Task: estimate the r2SCAN+rVV10 result for ThZrCl8 (I-4).
Answer: theoretical band gap E_g 3.04 eV

Task: estimate the r2SCAN result for ErWSi3 (P6_3/mmc).
Answer: ΔE_f -0.38 eV atom⁻¹

Q: What does HSE06 give for Mn2FeCl6 (Pnnm)?
A: The mean atomic volume is 22.3 A^3/atom.

Task: estimate the PBEsol result for KSiBO4 (P31c).
Answer: ΔE_f -2.58 eV atom⁻¹